DFT results

transition-state theory on rev-vdW-DF2//r2SCAN+rVV10 run on amorphous Ta2O5 film surface with an areal OH density of 4.7/nm², reaction HfCp2Me2 → Hf(C5H5)2Me* + Me* (HfCp2Me2 = bis(cyclopentadienyl)dimethylhafnium), surface cell area 1.27 nm², p = 10 Pa (remark: this method missed its lab check on sticking probabilities; one patch of a glass that a learned potential made; the slab has a lower form; with estimated vibrations) finished: log10[k(250 °C)/s⁻¹] for the adsorbed precursor state reacting = 6.0